InGaAl2O6 in R3, no. 146, P = 7.5 GPa
functional: GGA-PBEsol
static dielectric constant κ: 11.6

Be3CS in P3m1, no. 156, (0001) in-plane biaxial strain of -3.6%
functional: PBE+D3(BJ)
static dielectric constant κ: 16.1

BeZnS2 in P3m1, no. 156, (0001) in-plane biaxial strain of +3%
functional: GGA-PBE
static dielectric constant κ: 8.9

ordered Sn0.2Si0.8C in Imm2, no. 44, (001) in-plane biaxial strain of +0.5%
functional: GGA-PBEsol
remark: doubtful
static dielectric constant κ: 11.3

Al3PAs2 in Imm2, no. 44, -1.5% [010] uniaxial strain, lateral dimensions fixed
functional: GGA-PBEsol
static dielectric constant κ: 11.1

ordered MgS0.75Te0.25 in P3m1, no. 156
functional: GGA-PBEsol
static dielectric constant κ: 7.5

Mg3SeTe2 in P3m1, no. 156
functional: GGA-PBEsol
static dielectric constant κ: 7.9

wurtzite ZnSe in P63mc, +1% biaxial strain in the (0001) plane
functional: GGA-PBE
remark: doubtful
static dielectric constant κ: 10.7
measured: unstrained ZnSe (phase not stated): static permittivity 9.1 (single crystal, low frequency, cubic)

Rb2CaH2Cl2 in P4/mmm
functional: PBE+D3(BJ)
static dielectric constant κ: 6.3

ordered Mg0.5Zn0.5Se in P3m1, no. 156, +2.25% axial strain in the [0001] direction
functional: GGA-PBEsol
static dielectric constant κ: 8.9

ordered Ga0.5Al0.5As in R3m, no. 160, (0001) in-plane biaxial strain of -0.8%
functional: GGA-PBEsol
remark: doubtful
static dielectric constant κ: 13.5

ordered Hf0.5Zr0.5O2 in P-4m2, no. 115, +1% axial strain in the [110] direction
functional: GGA-PBEsol
static dielectric constant κ: 64.7
measured: Hf0.5Zr0.5O2 (alloy, mixed orthorhombic/tetragonal): static permittivity 61 (298 K, 10 nm ALD film, oxygen-deficient (0.1 s ozone dose), 1 kHz, zero bias, small-signal capacitance)